Computed values

When Bi2O2(TeO3) (C2) is calculated with r2SCAN, the high-frequency dielectric constant ε∞ is 5.30. We ran r2SCAN on the (10-1) facet of Tl3BiF6 (P21/c) and found that its surface energy per unit area is 0.1 J m-2. When Nd2BiO2 (P-3m1) is calculated with r²SCAN+rVV10, the spin polarization P of the electric current (P < 0 for minority spin) is 0.00 %, the rms electron velocity at the Fermi level is 5.94 10⁵ m/s, the minimum plasma frequency over all directions is 0.49 eV, the resistivity–mean free path product is 25.0 10⁻¹⁶ Ω m², the minimum ρλ over the transport axes is 16.8 10⁻¹⁶ Ω m² and the max. eigenvalue of the ωp tensor is 4.51 eV. We ran r²SCAN, from the Fermi surface on Nb2O3F3 (C2/c) and found that its average Drude plasma frequency is 2.93 eV.